Q: What does r2SCAN+rVV10 give for Rb2KUSe4 (No. 10)?
A: The ΔH_f is -1.46 eV atom⁻¹.

Q: What does r2SCAN+rVV10 give for Cs6CdO4 (No. 186)?
A: The ΔH_f is -1.25 eV atom⁻¹.

Task: estimate the r2SCAN+rVV10 result for CsTeS2 (No. 13).
Answer: ΔH_f -0.63 eV atom⁻¹

Q: What does r2SCAN+rVV10 give for Zn2Sn2SbAs3 (No. 5)?
A: The ΔH_f is -0.19 eV atom⁻¹.

Task: estimate the r²SCAN result for LaIrPdSb2 (P4/nmm).
Answer: ΔH_f -0.92 eV atom⁻¹

Q: What does r2SCAN+U give for HgCrF5 (No. 15)?
A: The ΔH_f is -2.40 eV atom⁻¹.

Task: estimate the r²SCAN result for Sc2Cu4ZnGa3 (No. 115).
Answer: ΔH_f -0.33 eV atom⁻¹

Q: What does r2SCAN+rVV10 give for CsGdHgSe3 (No. 63)?
A: The ΔH_f is -1.45 eV atom⁻¹.

Q: What does r²SCAN give for RbTlPuF6 (No. 163)?
A: The ΔH_f is -3.24 eV atom⁻¹.

Task: estimate the r²SCAN result for AcTcPO (No. 129).
Answer: ΔH_f -2.08 eV atom⁻¹

Task: estimate the r2SCAN+U result for LiLa4Mn3O12 (No. 2).
Answer: ΔH_f -3.01 eV atom⁻¹

Q: What does r2SCAN+U give for LiScVO4 (Imma)?
A: The ΔH_f is -2.95 eV atom⁻¹.